{"compound": "Pt6Ni5Al(100) slab", "space_group": "C2/m", "system": "19.4 Å thick film", "method": "HSE12", "remark": "doubtful: it includes the strain energy of another functional's geometry", "surface energy [J/m^2]": 1.41}
{"compound": "Ti4Pt3NiGe4", "space_group": "P-4m2", "method": "HSE06", "calculated maximum bandgap in the neighbourhood of the Fermi energy [eV]": 1.027, "calculated highest occupied to lowest unoccupied eigenvalue gap [eV]": 1.027}
{"compound": "HfSn3S4Se4", "space_group": "Cm", "system": "sheet, 1 layer", "method": "HSE06+D3", "cleaving energy [J/m^2]": 0.21}
{"compound": "Cu2SnS2Se(110) slab", "space_group": "Cmc21", "system": "17.3 Å thick film", "method": "HSE06", "electron affinity [eV]": 4.76}
{"compound": "Sr3LaFe4O12", "space_group": "Im-3m", "system": "neutral interstitial carbon atom (C_i), supercell of 40 atoms", "method": "mBEEF", "DOS within ~0.4 eV of EF [states/eV per atom]": 0.194, "spin polarization ratio near the Fermi energy [%]": -37.01, "largest on-site spin moment [μ_B]": 3.942}
{"compound": "Cs2Rb2HgBi2(11-20) slab", "space_group": "R-3m", "system": "6.4 Å thick film", "method": "LDA", "ionisation energy [eV]": 2.41}
{"compound": "SrV3O8(100) slab", "space_group": "C2/m", "system": "8.6 Å thick film", "method": "HSE06", "magnetic moment per atom [μ_B/atom]": 0.08}
{"compound": "H2FePO5", "space_group": "C2/c", "system": "substitutional manganese on the iron site (Mn_Fe), substitution level 1/4", "method": "LDA", "remark": "not the ground state", "net spin magnetization integrated over the cell [μ_B]": 19, "largest on-site spin moment [μ_B]": 4.174}
{"compound": "Ni5Co3Cu3", "space_group": "Cm", "method": "MACE-MPA-0 (machine-learned potential)", "compression modulus [GPa]": 185}
{"compound": "Cr3Mn3O8", "space_group": "C2/m", "system": "substitutional tantalum on the chromium site (Ta_Cr) (site 1 of 2), substitution level 1/6", "method": "r²SCAN+rVV10", "remark": "not the ground state", "net spin magnetization integrated over the cell [μ_B]": 45, "largest on-site spin moment [μ_B]": 4.297}
{"compound": "CrSi2 (chromium disilicide)", "space_group": "Fddd", "system": "(010) facet, 9.5 Å thick film", "experiment": "CrSi2 (P6222): work function 3.9 eV (approximate mid-value of reported values)", "method": "SCAN+rVV10", "remark": "doubtful", "workfunction [eV]": 4.70}
{"compound": "kesterite CZTSe", "space_group": "I-4", "system": "substitutional gallium on the tin site (Ga_Sn), substitution level 1/4", "experiment": "undoped Cu2ZnSnSe4 (kesterite, I-4): band gap 1.0 eV (approximate value)", "method": "HSE06", "remark": "doubtful", "calculated maximum bandgap in the neighbourhood of the Fermi energy [eV]": 0.862}